dititanium nitride (Ti2N) [P42/mnm, #136], I_i defect, p(I2) = 1 bar, compound formation neglected / RPBE on rescaled r²SCAN geometries (remark: not checked against measurements; the lowest interstitial has a host atom off its site, which may take a high barrier to reach; in the undisturbed crystal it would dissolve less, bind to vacancies more strongly and perhaps move faster; the small cell strains the interstitial, raising its energy) / common logarithm of the equilibrium I-to-host atom ratio in solid solution at 100 °C: -99.2 / common logarithm of the equilibrium I-to-host atom ratio in solid solution at 400 °C: -57.1 / common logarithm of the equilibrium I-to-host atom ratio in solid solution at 800 °C: -37.6